r²SCAN+rVV10 gives KAuIn2S4 (01-12) (No. 164) a surface energy σ of 0.4 J m-2.

r2SCAN gives Zr3O2 (11-23) (No. 167) a surface energy σ of 1.7 J m-2.

r2SCAN predicts that Ta4Ni3Os3Rh2 (0 1 1) (No. 6) (non-spin-polarized) has a surface energy σ of 2.8 J m-2.

r2SCAN gives FeRh3Zn2 (10-12) (No. 164) a surface energy σ of 2.0 J m-2.

r2SCAN predicts that Hf2ON2 (1 1 1) (No. 73) has a surface energy σ of 1.4 J m-2.

r²SCAN+rVV10 predicts that the (110) surface of CsGaSe2-mC64 (C2/c) has a surface energy σ of 0.4 J m-2.

r2SCAN predicts that Hf3Pt2CuInSn2 (0001) (No. 156) has a surface energy σ of 1.5 J m-2.

r2SCAN gives W2IrN (0001) (No. 187) a surface energy σ of 2.3 J m-2.

r²SCAN+rVV10 predicts that Ag2HgGeSe4 (1 0 0) (No. 82) has a surface energy σ of 0.4 J m-2.

r²SCAN+rVV10 predicts that Be2SiC2 (0 0 1) (No. 137) has a surface energy σ of 2.0 J m-2.

r2SCAN gives Th4Ge3 (4 1 1) (No. 220) a surface energy σ of 1.3 J m-2.

r2SCAN gives Ca26ZrC27Se9 (10-10) (No. 187) (remark: may be polar) a surface energy σ of 0.8 J m-2.

r2SCAN gives the (211) surface of RaRh2P4 (I4/mmm) a surface energy σ of 0.7 J m-2.

r2SCAN gives the (13-41) surface of C49O (R3m) (remark: may be polar) a surface energy σ of 4.0 J m-2.

r2SCAN gives Fe3Al4 (2 0 1) (No. 12) a surface energy σ of 2.0 J m-2.

r2SCAN gives MnPdGe (30-32) (No. 189) a surface energy σ of 1.1 J m-2.